compound & case & theory & remark & result \\
\hline
AlHF$_2$(a) → AlF$_2$(a) + H(a) on RuAl(110)-Al/Ru & - & r²SCAN+rVV10//rev-vdW-DF2 & this method puts whole depositions too far uphill; the slab's lower magnetic state isn't used & energy change of the surface reaction, each species adsorbed on its own 0.16 eV \\
elementary step CH$_2$CC* + * → CH$_2$* + C2* on Al-terminated Ni$_2$Al$_3$(10$\bar{1}$1) & - & optB88-vdW//rev-vdW-DF2 & not checked against measurements & energy change of the surface reaction, each species adsorbed on its own 0.14 eV \\
chlorinated monoclinic HfO2(-111), with 9.2 Cl per nm² & ligand transfer Cl* + Zn(C2H5)2 → C2H5* + ZnCl(C2H5), which hands C2H5 to a top Hf atom (originally bonded to 4 O and 3 Cl), 1.31 nm² cell & RPBE//r²SCAN+rVV10 & not checked against measurements; a far lower form of the product probably exists; includes the strain of a crowded layer; the product has a lower form & ΔE$_{rxn}$ (separated reactants → separated products) 0.75 eV \\
the reaction Si3H8* → SiH3SiH2SiH2* + H* on Si-terminated tetragonal MoSi2(112) precovered with 1.8 C6H6 per nm² & 1.65 nm² cell & optB88-vdW//rev-vdW-DF2 & not checked against measurements; an adsorbed state may be short-lived & energy change of the surface reaction, each species adsorbed on its own -0.66 eV \\
elementary reaction Si$_3$H$_8$* → SiH$_3$SiHSiH$_3$* + H* on Si-terminated WSi$_2$(112) (tetragonal phase) at a preadsorbed Si coverage of 14.5 nm⁻² & 1.24 nm² of surface per periodic cell & rev-vdW-DF2 & not checked against measurements; the surface itself rearranges; the layer rearranges into a lower form than its reference; an adsorbed state may be short-lived; the search may have missed a lower arrangement of the layer & energy change of the surface reaction, each species adsorbed on its own -1.22 eV \\
amorphous Si$_3$N$_4$ with NH$_2$ and NH surface densities of 4.3 and 4.3 nm⁻² & etch step (*N)SiF3 + HF(g) → *NH + SiF4(g) (HF breaking the last Si-N back bond; once the site has reacted with 2 HF; the site also has a dative bond to *NH2), 1.16 nm² surface cell, reaction at Si breaking its 1.73 Å bond, initial-state bond distances 1.61, 1.61, 1.63 Å (F) and 1.73, 2.15 Å (N) & HSE06-D3(BJ)//r²SCAN+rVV10 & not checked against measurements; its edge-sharing tetrahedra may be unusually reactive; one patch of a glass that a learned potential made; one site of one small amorphous model; the surface is metastable, as it has a lower form & ΔE (separated reactants → separated products) -0.35 eV; reaction energy before product desorption (relative to isolated reactants) -1.03 eV; desorption energy of the gas-phase product 0.68 eV \\
the reaction HCO* → CH* + O* on Ir(100) & - & optB88-vdW//rev-vdW-DF2 & not checked against measurements & energy change of the surface reaction, each species adsorbed on its own -0.23 eV \\
organosilicate glass (SiCOH) with one methyl group to each Si (modelled as Si22C22O33H66) & reaction Si-O + CH3OH → Si-OCH3 + H-O of one molecule with one Si-O bond, at one 1.63 Å bond picked for a low product, with the attacked Si bonded to 4 O, and the leaving O to 2 Si at an angle of 128° to the bond & r²SCAN on r²SCAN+rVV10 geometries & the same calculation in r2SCAN+rVV10 missed its lab check on reaction energies; the glass is a bond-switching model & energy of reaction from the separated gas molecule and glass, negative when energetically favored -0.15 eV \\
CH$_3$OH(ads) → CH$_3$(ads) + OH(ads) on ZrSi$_2$(021) (Si termination, axis order c < a < b) & - & r²SCAN+rVV10//rev-vdW-DF2 & not checked against measurements & energy change of the surface reaction, each species adsorbed on its own -2.51 eV \\
amorphous SiOCN network in which 11% of the atoms are hydrogen (simulation cell Si$_{40}$O$_{40}$N$_{18}$C$_{10}$H$_{14}$) & reaction Si-O + HCl → Si-Cl + H-O of one molecule with one Si-O bond, single typical site: bond length 1.6 Å, Si under attack with 4 O neighbors, departing O with 2 Si neighbors and a bond angle of 142° & PBE0-D3(BJ) on r²SCAN+rVV10 geometries & the same calculation in r2SCAN+rVV10 missed its lab check on reaction energies; the glass is a bond-switching model; the attacked bond doesn't fully break & energy of reaction from the separated gas molecule and glass, negative when energetically favored 1.54 eV \\
H loss from SiH$_3$CH$_3$* to give SiH$_2$CH$_3$* and H* on the Si-terminated (111) facet of NiSi$_2$ already carrying 15.6 Ni adatoms per nm² & 1.15 nm² of surface per periodic cell & RPBE//rev-vdW-DF2 & not checked against measurements & energy change of the surface reaction, each species adsorbed on its own 0.09 eV \\
decomposition of surface-bound CH$_3$C(CH$_2$)CH$_3$ to surface-bound CH$_3$C(CH)CH$_3$ and hydrogen adatom on Ni(111) & - & optB88-vdW//rev-vdW-DF2 & not checked against measurements & energy change of the surface reaction, each species adsorbed on its own 0.04 eV \\
β-PbF2(111) & ligand transfer F* + Si(CH3)4 → CH3* + SiF(CH3)3, which hands CH3 to a top Pb atom (originally bonded to 7 F), 1.35 nm² cell & r²SCAN+rVV10 & not checked against measurements; a surface atom is also pulled from its site; may include a rearrangement of the surface & ΔE$_{rxn}$ (separated reactants → separated products) 0.80 eV; ΔE from separated reactants to adsorbed products, prior to desorption 0.26 eV; product desorption energy 0.54 eV \\
reaction HfH(cyclo[CCHCHCHCH])CpCl* → HfHCpCl* + cyclo[CCHCHCHCH]* on Hf/N-terminated HfN(100) & - & r²SCAN+rVV10//rev-vdW-DF2 & this method puts whole depositions too far uphill & energy change of the surface reaction, each species adsorbed on its own 0.55 eV \\
hydroxyl-terminated α-Al$_2$O$_3$(0001), 15.3 bridging OH per nm² & reaction O-H* + (O)2MoCl3* → (O)3MoCl2* + HCl (later ligand exchange; following O-H* + MoCl5 → O-MoCl4* + HCl and then O-H* + O-MoCl4* → (O)2MoCl3* + HCl; the grafted Mo is bonded to two O and one OH of the surface), cell cross-section 1.37 nm² parallel to the surface & RPBE//r²SCAN+rVV10 & not checked against measurements & energy of reaction to the separated products 0.48 eV; ΔE$_{rxn}$ (separated products, best site found) 0.36 eV; energy change of reaction up to the adsorbed products 0.43 eV; desorption energy of the gaseous product 0.05 eV \\
amorphous SiO2 with 2.1 OSiMe3 and 2.1 OH per nm² & etch step (*O)3Si(OH) + HF(g) + NH3(g) → (*O)3SiF + H2O(g) + NH3(g) (HF replacing OH, with NH3 as the proton's relay), at the Si that starts bonded to O at 1.60, O at 1.61, O at 1.62 and O at 1.65 Å, whose 1.62 Å bond breaks, 1.45 nm² cell & r²SCAN+rVV10 & not checked against measurements; one patch of a glass that a learned potential made; one site of one small amorphous model & ΔE (separated reactants → separated products) -0.15 eV; reaction energy before product desorption (relative to isolated reactants) -1.39 eV; desorption energy E$_{des}$ of both gas-phase products 1.24 eV \\